Simulation summary

- LiAgPuBr6 (#163): DFT-HSE06 theoretical energy band gap 1.50 eV
- Sr4NiZn3 (#25): DFT-r2SCAN theoretical energy band gap 0.00 eV